vapor-phase elimination of atomic O from RuO₂F₂ to give RuOF₂ by r²SCAN-D4//ωB97X-D3(BJ) (remark: not checked against measurements) -> BDE(0 K) 4.18 eV
Ir (space group Fm-3m), slip by 1/2[1-10] on (110) by PBEsol on r²SCAN geometries (remark: not checked against measurements) -> unstable stacking fault energy γ_usf with relaxation only normal to the slip plane 1509 mJ/m²
monoclinic ZrO2 (space group P21/c), As on O's site, charge +2, spin 1/2, on the O site with 3 Zr at a mean 2.09 Å, about C1 symmetry, nucleus: O with 4 Zr at 2.05 to 2.34 Å, 2.57 Å from the atom with the most spin by HSE06 (remark: this charge is never the stable one) -> p-orbital spin population in the atom's PAW sphere 0.016 electrons
the reaction Ni(tmeda)Cl2* + AlI2* → Ni(tmeda)Cl* + AlClI2* on Al/Ni-terminated NiAl(110), tmeda: tetramethylethylenediamine by harmonic transition-state theory on r²SCAN+rVV10//rev-vdW-DF2 (remark: the same calculation in rev-vdW-DF2 missed its lab check on barriers; a pose with a barely broken bond is lower; further bonds break past the saddle) -> log₁₀(k_−1/s⁻¹), reverse step, per site with θ = 1 for each reacting adsorbate, T = 300 °C 5.0
4H-SiC (space group P6₃mc, No. 186), Si on the C site next to an interstitial O atom (Si(C)–Oᵢ), 4H polytype, charge +2, C1 symmetry, local vibrational mode: the 5th highest of 5, shared by the defect's O and Si, in a phonon gap by r2SCAN -> kinetic energy fraction of the mode localized on a C atom near the defect 0.02, polar angle θ of the displacement relative to c (defect O) 67 °
H2S adsorbed on chlorinated α-Al2O3(0001), with 5.1 terminal Cl and 5.1 bridging OH per nm², not dissociated, surface concentration 0.73E14 cm-2 by r²SCAN+rVV10 -> surface deformation energy 0.30 eV, energy cost of distorting the adsorbate from its free geometry to its adsorbed geometry 0.00 eV, interaction energy of adsorbate and substrate frozen in their adsorbed geometries -0.70 eV, non-local dispersion part of the adsorption energy -0.20 eV, ΔE_ZPE on adsorption 0.09 eV, top harmonic vibrational wavenumber of the adsorbate 2703 1/cm
tetragonal (P42/nmc) ZrO2 with La on 6.25% of the cation sites and Ta on 6.25% of the cation sites, clamped to the polar phase's (001) plane at -2% biaxial strain, in its own lowest orientation, one quasi-random Zr28La2Ta2O64 cell by LDA (remark: not checked against measurements) -> mean high-frequency relative permittivity 5.58
bare Ru(0001), C atom (in C4H4S; bonded to H, C and S, and to Ru of the surface) of reacted thiophene (rearranged), coverage 0.99 per nm² by PBEsol ΔSCF on r²SCAN+rVV10 geometries (remark: its lab check passed, but had no case like this; other products may be lower) -> C 1s binding energy (referenced to the Fermi level, calibrated to one measured line) 284.31 eV
C4* (star) → CCC* + C* on TaSi₂(10-12) (Si-terminated), star-C4: three bare carbon atoms around a fourth by harmonic transition-state theory on r²SCAN+rVV10//rev-vdW-DF2 (remark: the same calculation in rev-vdW-DF2 missed its lab check on barriers; the surface itself rearranges) -> log10(k_f/s⁻¹) at 200 °C 3.4, log10(k_f/s⁻¹) at 300 °C 5.1, log10(k_f/s⁻¹) at 400 °C 6.4
bare Cu(111) versus amorphous SiO2 with 4.1 OH per nm², initial uptake of HfI4 after the inhibitor acetic acid (100 Pa; a full layer wherever it stays), precursor at 10 Pa by transition-state theory on rev-vdW-DF2//r²SCAN+rVV10 (no better than guessing on published processes) (remark: this method missed its lab check on sticking probabilities; first steps on ideal surfaces, not a film's selectivity; one patch of a glass that a learned potential made; the limits are for a further step that takes 1 s or no time; the reference surface relaxed to a lower form; the slab has a lower form; this approach missed its lab check on selectivity; uptake on Cu(111) is rough; uptake on SiO2 may be too high) -> lower bound on log10 of the ratio of uptake rates, Cu(111) to SiO₂, at 150 °C -11.1, upper limit of the common logarithm of the uptake rate on Cu(111) divided by that on SiO₂, 150 °C -4.5
polar orthorhombic Hf₀.₅Zr₀.₅O₂ with Ge substituting for 6.25% of the cations, (001) film, -3% biaxial strain, Hf₁₅Zr₁₅Ge₂O₆₄ SQS cell, homogeneous polarization switching via Pbcm with O crossing the cation planes by r2SCAN (remark: not checked against measurements) -> barrier height for polarization switching 129.4 meV per formula unit, reaction energy of polarization switching, E_final − E_initial, without dopant rearrangement 3.4 meV per formula unit, P_sp (half the switching charge along c) 73.2 μC/cm2
hydroxylated monoclinic HfO₂(-111) (2.3 terminal + 2.3 bridging OH nm⁻²) after adsorbing 4.6 HF nm⁻², simulation cell with a 1.31 nm² cross-section parallel to the surface by r²SCAN+rVV10 (remark: a rebuilt layer, which a real surface needn't reach; from a provisional projection) -> baseline mean ICOHP per surviving O–Hf back bond, prior to modification, surface O that goes on to bond 1 added H -4.67 eV, mean ICOHP of the intact O–Hf back bonds after modification, for surface O bonded to 1 added H -3.14 eV
amorphous In-Ga-Zn oxide (In:Ga:Zn = 5:1:3), O atom (bonded to 4 In; 3.75 Å from the defect) at an O vacancy (charge 0; the missing O was bonded to 1 Ga and 2 Zn; nearest metals Ga at 1.6 Å, Zn at 1.7 Å, Zn at 1.8 Å, In at 3.0 Å and Ga at 3.4 Å) by LAK on r²SCAN geometries (remark: such values missed their lab check; a learned potential made the glass) -> C_Q (e²qQ/h) of ¹⁷O -1.46 MHz
amorphous InGaZnO4 of low density (5.53 g/cm³), O vacancy (charge +1; the missing O was bonded to 2 In and 1 Ga; nearest metals In at 2.0 Å, In at 2.2 Å, Ga at 2.8 Å, Zn at 3.8 Å and Zn at 4.0 Å) by HSE06 on r²SCAN geometries (remark: not checked against measurements; a learned potential made the glass; this form is never the stable one in HSE06) -> second-moment width √M_2 of the full In, Ga and H ESR hyperfine envelope 398.2 mT, overall ESR hyperfine broadening from In, Ga and H nuclei (standard deviation σ, single dominant nucleus excluded) 72.4 mT, unpaired-spin participation ratio relative to the cell size (about 170 atoms) 0.036
an isolated pair of neutral Sr and Rh atoms, lowest electronic state found, relative to the separate atoms by scalar-relativistic MP2 (remark: not checked against measurements; far from CCSD(T), as second order isn't enough) -> interaction potential at an internuclear distance of 1.5 Å 12.66 eV, interaction potential at an internuclear distance of 1.6 Å 5.771 eV
dipolar dissociation (DD) channel e⁻ + TaHF₃ → H⁻ + [TaF₃]⁺ + e⁻ (gas phase) by B2GP-PLYP-D3(BJ)//ωB97X-D3(BJ) (remark: not checked against measurements) -> thermochemical threshold at 0 K 10.20 eV
wurtzite InN (space group P6₃mc, No. 186), H incorporated on the N sublattice (H(N)), charge state +2, free-carrier scattering neglected, defect concentration 1 × 10²⁰ cm⁻³, T = 300 K, RTA by HSE06 (partly with r²SCAN force constants) + T-matrix and Boltzmann transport (remark: the same calculation in r2SCAN missed its lab check on dopants that give free carriers; the defect's scattering is probably a little low; rough, as an atom is too loosely held to be harmonic) -> frequency below which phonons carry 50% of the heat 2.0 THz, phonon MFP at 50% thermal conductivity accumulation 79 nm
α-quartz SiO₂(0001) with a geminal silanol density of 9.7 nm⁻², etch step (*O)2Si(OH)2 + H2O(g) + NH3(g) → (*O)Si(OH)3 + *OH + NH3(g) (H2O breaking the Si-O back bond, with NH3 as the proton's relay), computational cell spanning 1.44 nm² in the surface plane by transition-state theory on HSE06-D3(BJ)//r²SCAN+rVV10 with a ωB97M-V cluster correction (remark: r2SCAN+rVV10 missed its lab check on barriers; the products lie above the transition state) -> log10(k/s⁻¹) for barrier crossing from the adsorbed state at 25 °C -12.4, log10(k/s⁻¹) for barrier crossing from the adsorbed state at 250 °C -2.3, log10(k/s⁻¹) for barrier crossing from the adsorbed state at 600 °C 3.1
a-Ta₂O₅ (4.7 OH/nm²), MoO2Cl2 adsorbed on a full inhibitor layer of trimethoxy(propyl)silane (bound by Si(nPr)(OMe)3 + H* → SiC5H13O2* + CH4O; 1.6 per nm²), surface cell area 1.27 nm², p = 10 Pa by transition-state theory on optB88-vdW//r²SCAN+rVV10 (remark: not checked against measurements; one patch of a glass that a learned potential made; the slab has a lower form; with estimated vibrations) -> base-10 logarithm of the equilibrium fractional coverage of the intact adsorbate at 400 °C, without reactions -6.7
hexagonal GaN, As incorporated on the N sublattice next to P incorporated on the N sublattice (As(N)–P(N)), charge 0, atom: As with 4 Ga at 2.24 to 2.27 Å, part of the defect by PBEsol ΔSCF on r²SCAN geometries (remark: such values missed their lab check) -> As 3d core-level binding energy shift relative to substitutional As on the Ga site in charge state +2 -4.72 eV
In₂O₃ in the amorphous phase, 16 O atoms (those within 4 Å of the defect) at an O vacancy holding two H (charge 0; as two H on metals; the missing O was bonded to 4 In; nearest metals In at 2.0 Å, In at 2.1 Å, In at 2.9 Å, In at 3.2 Å and In at 3.6 Å) by r2SCAN (remark: not checked against measurements; a learned potential made the glass; the structure isn't a minimum in HSE06) -> initial-state contribution to the mean oxygen 1s binding-energy shift from the same atoms in the absence of the defect -0.05 eV
O/TiN(111) (1 ML in bulk-continuation N sites, 1/3 of the O present as OH), N atom (in a molecule with no bond to the surface; bonded to H and 3 C; donating an H bond to O) of intact adsorbed NMe3, θ = 1.08 nm⁻² by RPBE ΔSCF on r²SCAN+rVV10 geometries (remark: not checked against measurements; an idealized termination; the hole is probably overscreened in this small cell; a charge-transfer final state, so the main line may lie higher) -> core-level N 1s binding-energy shift (relative to N bonded to 3 C in gaseous NMe3, after adding the adsorbate-free surface's work function) 1.23 eV
2×1-reconstructed Si(100) slab with both atoms of every dimer singly H-terminated, Si atom (in SiH3; bonded to 3 H, and to Si of the surface) of the adsorbed product of the step Si-H* + SiH3(NiPr2) → Si-SiH3* + HNiPr2, θ = 0.85 nm⁻² by r²SCAN on r²SCAN+rVV10 geometries (remark: the product may have lower forms) -> atoms-in-molecules (AIM) charge on Si in the ground state 1.93 e, Bader atomic charge q(Si) in the core-hole final state, hole charge counted 0.83 e, change in adsorbate Bader electron population from the ground state to the core-hole state (overestimates electron transfer) 0.87
SiCl₄_ads → SiCl₃_ads + Cl_ads on silicon-terminated NiSi₂(111) by RPBE//rev-vdW-DF2 (remark: not checked against measurements) -> Δ_rE for separately adsorbed species -0.80 eV